Calculated properties

Calculations on gaseous S3⁻ (doublet, anion of: trisulfur) with ωB97X-D3(BJ) yield a ZPVE of 0.090 eV.
Calculations on gaseous MoCl4(NCMe)2⁻ (quartet, anion of: bis(acetonitrile)tetrachloromolybdenum) with ωB97X-D3(BJ) yield a ZPVE of 2.710 eV.
With ωB97X-D3(BJ), we obtain for gaseous IrS⁻ (triplet, anion of: iridium monosulfide) a ZPVE of 0.030 eV and a vibrational frequency (harmonic) of 477 1/cm.
Calculations on gaseous ZrH3Cl (name: chlorotrihydridozirconium) with ωB97X-D3(BJ) yield a ZPVE of 0.502 eV, a lowest vibrational frequency in the harmonic approximation of 348 1/cm and a highest harmonic vibrational frequency of 1776 1/cm.
Calculations on gaseous CoOCl2⁺ (quintet, rearranged, cation of: dichlorooxocobalt) with ωB97X-D3(BJ) yield a ZPVE of 0.115 eV.
Calculations on gaseous AsOI2 (name: diiodooxoarsenic) with ωB97X-D3(BJ) yield a ZPVE of 0.116 eV.
Calculations on gaseous RuBr2(CO)3 (name: dibromotricarbonylruthenium) with ωB97X-D3(BJ) yield a ZPVE of 0.763 eV.
With ωB97X-D3(BJ), we obtain for gaseous AlFCl2 (name: dichlorofluoroaluminium) a ZPVE of 0.159 eV.
With ωB97X-D3(BJ), we obtain for gaseous Mo(EtCp)2H⁺ (triplet, cation of: bis(ethylcyclopentadienyl)hydridomolybdenum) (remark: a ground state's spin is unsure) a ZPVE of 7.969 eV.
Calculations on gaseous TiCl(NH2)2⁺ (singlet, cation of: diamidochlorotitanium) with ωB97X-D3(BJ) yield a ZPVE of 1.420 eV, a lowest vibrational frequency in the harmonic approximation of 65 1/cm and a highest harmonic vibrational frequency of 3593 1/cm.
Calculations on gaseous Si(NEtMe)(OMe)3⁺ (doublet, cation of: (ethylmethylamino)trimethoxysilane) with ωB97X-D3(BJ) yield a ZPVE of 6.560 eV.
Calculations on gaseous Y(EtCp) (name: (ethylcyclopentadienyl)yttrium) with ωB97X-D3(BJ) (remark: a ground state's spin is unsure) yield a ZPVE of 3.842 eV.
Calculations on gaseous TiF2(NMe2)2 (name: bis(dimethylamido)difluorotitanium) with ωB97X-D3(BJ) yield a ZPVE of 4.611 eV.
With ωB97X-D3(BJ), we obtain for gaseous AuMe(PF3)⁻ (doublet, anion of: methyl(trifluorophosphine)gold) a ZPVE of 1.180 eV.
Calculations on gaseous CrOCl2 (name: dichlorooxochromium) with ωB97X-D3(BJ) yield a ZPVE of 0.158 eV.
With ωB97X-D3(BJ), we obtain for gaseous LaCl3(SMe2)⁺ (doublet, cation of: trichloro(dimethyl sulfide)lanthanum) a ZPVE of 2.191 eV.